DFT results

compound & symmetry & method & HSE06 conduction-band complexity factor & smallest principal electron effective mass (HSE06) [m0] & HSE06 electron effective mass along the heaviest direction [m0] & smallest HSE06 direct gap between the first and second conduction bands near the band edge [eV] & assured n-type complexity factor calculated with the HSE06 hybrid functional & assured m*_DOS,e (HSE06) [m0] \\
\hline
BaZnO2 & P3121 & HSE06 & 1 & 0.37 & 0.41 & 1.47 & 1 & 0.39 \\